Computed values

formula & symmetry & system & method & remark & result \\
\hline
Cs₂Al₂P₂S & C2/m, monoclinic & neutral P-on-S antisite (PS), 35-atom simulation cell, with respect to the elemental phases & r2SCAN & - & formation energy 2.71 eV \\
FeCo₂PdNi₄ & P4̄m2, tetragonal & neutral Ni vacancy (VNi) (next to 4 Co, 2 Fe, 4 Ni and 2 Pd), calculated in a cell of 32 atoms & r2SCAN & - & electronic density of states near the Fermi level (within about 0.4 eV) 0.784 states/eV per atom; electron spin polarization in an energy window around E_F -64.83 %; total spin moment m_s of the cell 39.13 μ_B; maximum site-projected spin moment 3.092 μ_B \\
PuBr3-type neodymium bromide & - & - & PET-OMat-S+D3(BJ) (machine-learned potential) & - & atomic volume 29.7 Å³/atom \\
GaAl₂B₂N₅ & Imm2, orthorhombic & - & MACE-MPA-0 (machine-learned potential) & - & E_form -0.92 eV per atom \\
AgSbSe₃ & C2/m, monoclinic & neutral Sb vacancy (VSb), calculated in a cell of 30 atoms & r2SCAN+D3(BJ) & - & electronic density of states near the Fermi level (within about 0.4 eV) 0.423 states/eV per atom \\
theta-Al₂Cu & - & Ir replacing Cu (IrCu), x_Ir = 6.25% & HSE06 & - & electronic density of states near the Fermi level (within about 0.4 eV) 0.317 states/eV per atom \\
YAlSi₂ & P3̄m1, trigonal & - & MACE-MPA-0 (machine-learned potential) & - & compression modulus 85 GPa \\
BaAuSn & P63/mmc & (11-20) surface, 9.4 Å film & MS-PBEl & doubtful: it includes the strain energy of another functional's geometry & E_surf 0.63 J/m^2 \\